With PBEsol, we obtain for the band of the O-H stretch of OH bonded to Hf (the 3rd highest in wavenumber of 3 such; one mode per cell) at the reacting site before the step Hf-O-H* + ZrCl4 → Hf-O-ZrCl3* + HCl (earlier: HfCl4 binds at O-H and loses Cl as HCl, then H2O replaces the grafted group's Cl with OH, releasing HCl (three times)) on α-cristobalite SiO2(101) surface with 4.9 single silanol groups per nm² (1.6 nm² cell) an average bond length for the stretching mode of 0.973 Å.
Calculations on the band of the symmetric C-H stretch of CH3 bonded to N (4 modes per cell) at the reacting site after the step Si-H* + HfCp(NMe2)3 → Si-Hf(C5H5)(NMe2)2* + HNMe2 on hydrogen-terminated silicon (100)-(2×1) with one hydrogen atom at each end of every dimer (1.2 nm² cell) with r2SCAN+rVV10 (remark: the product may have lower forms) yield an average bond length for the stretching mode of 1.101 Å and a Cartesian interatomic force constant along the bond of 27.5 eV/Å².
With r2SCAN+rVV10, we obtain for the band of the N-C stretch of CH2 bonded to C and N (mixed with the N-C stretch of CH3 bonded to N; skeletal bend at Si bonded to four N; the highest in wavenumber of 3 such; one mode per cell) at the reacting site after the step Hf(NEtMe)4 → Hf(NEtMe)3* + NEtMe* on β-Si3N4(0001) with no adsorbed species (1.5 nm² cell) (remark: the product may have lower forms) an average bond length for the stretching mode of 1.452 Å, a Cartesian interatomic force constant along the bond of 18.6 eV/Å² and a relative contribution of the named vibration to the band of 27 %.
Calculations on the band of the Mo-F stretch of F bonded to Mo (one mode per cell) at the reacting site after the step MoF6 → MoF5* + F* on adsorbate-free Ru(0001) (1.0 nm² cell) with rev-vdW-DF2 (remark: the product may have lower forms) yield an average bond length for the stretching mode of 1.852 Å.
With r2SCAN+rVV10, we obtain for the band of the Hf-Cl stretch of Cl bonded to Hf (one mode per cell) at the reacting site after the step HfCl4 → HfCl3* + Cl* on bare α-Al2O3(0001) (1.4 nm² cell) (remark: the product may have lower forms) an average bond length for the stretching mode of 2.319 Å and a Cartesian interatomic force constant along the bond of 14.4 eV/Å².
Calculations on the band of the Hf-O stretch of O bonded to Hf and three Mg (mixed with the skeletal bend at Mg bonded to six O; bend of OH bonded to three Mg; one mode per cell) at the reacting site after the step O-H* + HfCl4 → O-HfCl3* + HCl on hydroxylated MgO(111), with 13.1 bridging OH per nm² (0.9 nm² cell) with rev-vdW-DF2 (remark: the product may have lower forms) yield an average bond length for the stretching mode of 1.938 Å.
Calculations on the band of the antisymmetric C-H stretch of CH2 bonded to C and N (2 modes per cell) at the reacting site after the step O-H* + Hf(NEtMe)4 → O-Hf(NEtMe)3* + HNEtMe on Ge(100)-(2×1) surface made up of H–Ge–Ge–OH dimers with all OH groups on one side of the row (1.3 nm² cell) with PBEsol (remark: the product may have lower forms) yield an average bond length for the stretching mode of 1.115 Å.
With r2SCAN+rVV10, we obtain for the band of the Al-O stretch of OH bonded to Al (mixed with the motion of the slab's own bonds; 8 modes per cell) on AlN(0001) covered by 3/4 ML OH + 1/4 ML H2O at Al atop sites (1.0 nm² cell) (remark: the slab has an unscreened polarization field) an average bond length for the stretching mode of 1.762 Å.
With PBEsol, we obtain for the band of the antisymmetric Hf-O stretch of O bonded to three Hf (mixed with the Hf-F stretch of F bonded to Hf; skeletal bend at Hf bonded to F and five O; one mode per cell) on F-covered amorphous HfO2 (6.7 F nm⁻²) (1.2 nm² cell) (remark: one small patch, and a learned potential made the glass) an average bond length for the stretching mode of 1.964 Å.
Calculations on the band of the N-H stretch of hydrogen-bonded NH2 bonded to Ga (3 modes per cell) on GaN(0001), with NH2 on three in four of the top Ga atoms and NH3 on the rest (1.0 nm² cell) with r2SCAN+rVV10 (remark: the slab has an unscreened polarization field) yield an average bond length for the stretching mode of 1.025 Å, a Cartesian interatomic force constant along the bond of 36.9 eV/Å², a relative contribution of the named vibration to the band of 75 % and a H···N H-bond distance of 2.08 Å.